First-principles data

PBE0-D3(BJ)//ωB97X-D3(BJ) run on gaseous MoCl5(SMe2)⁻, triplet, anion of: pentachloro(dimethyl sulfide)molybdenum (remark: the singlet is spin-contaminated, so the true gap is probably about twice this) finished: ΔE(triplet → singlet) excluding zero-point energy = 0.35 eV
r²SCAN-D4//ωB97X-D3(BJ) run on gaseous V(NMe2)2⁺, triplet, cation of: bis(dimethylamido)vanadium (remark: the singlet is spin-contaminated, so the true gap is probably about twice this) finished: ΔE(triplet → singlet) excluding zero-point energy = 0.54 eV
B2GP-PLYP-D3(BJ)//ωB97X-D3(BJ) run on gaseous MoCp2, name: bis(cyclopentadienyl)molybdenum (remark: the singlet is spin-contaminated, so the true gap is probably about twice this) finished: ΔE(triplet → singlet) excluding zero-point energy = 0.22 eV
ωB97M-V//ωB97X-D3(BJ) run on gaseous IrCp(CNMe), name: (cyclopentadienyl)(methyl isocyanide)iridium (remark: a ground state's spin is unsure) finished: ΔE(triplet → singlet) excluding zero-point energy = 0.09 eV
PBE0-D3(BJ)//ωB97X-D3(BJ) run on gaseous WFCl3, name: trichlorofluorotungsten (remark: the singlet is spin-contaminated, so the true gap is probably about twice this) finished: ΔE(triplet → singlet) excluding zero-point energy = 0.33 eV
r²SCAN-D4//ωB97X-D3(BJ) run on gaseous PtOCl⁻, triplet, anion of: chlorooxoplatinum (remark: the singlet is spin-contaminated, so the true gap is probably about twice this) finished: ΔE(triplet → singlet) excluding zero-point energy = 0.30 eV
r²SCAN-D4//ωB97X-D3(BJ) run on gaseous MoI4, name: molybdenum tetraiodide (remark: the singlet is spin-contaminated, so the true gap is probably about twice this) finished: ΔE(triplet → singlet) excluding zero-point energy = 0.38 eV
PBE0-D3(BJ)//ωB97X-D3(BJ) run on gaseous Cp⁺, triplet, cation of: cyclopentadienyl radical (remark: the singlet is spin-contaminated, so the true gap is probably about twice this) finished: ΔE(triplet → singlet) excluding zero-point energy = 0.20 eV
B2GP-PLYP-D3(BJ)//ωB97X-D3(BJ) run on gaseous CoI(CO)3, name: tricarbonyliodocobalt (remark: a ground state's spin is unsure) finished: ΔE(triplet → singlet) excluding zero-point energy = -0.24 eV
r²SCAN-D4//ωB97X-D3(BJ) run on gaseous ZrClBr2⁻, triplet, anion of: dibromochlorozirconium (remark: the singlet is spin-contaminated, so the true gap may differ much; a ground state's spin is unsure) finished: ΔE(triplet → singlet) excluding zero-point energy = 0.06 eV
ωB97M-V//ωB97X-D3(BJ) run on gaseous RuH2F2, name: difluorodihydridoruthenium (remark: the singlet is spin-contaminated, so the true gap is probably about twice this) finished: ΔE(triplet → singlet) excluding zero-point energy = 0.39 eV
ωB97M-V//ωB97X-D3(BJ) run on gaseous Ti(OiPr)2, name: diisopropoxotitanium (remark: the singlet is spin-contaminated, so the true gap is probably about twice this) finished: ΔE(triplet → singlet) excluding zero-point energy = 0.29 eV